Computed values

At the PET-MAD-S 1.6 (machine-learned potential) level, monoclinic Ta5HfC3Si3 [Cm] (biaxial ε_∥ = -2%, (001) plane) shows an average volume per atom of 13.8 Å3/atom.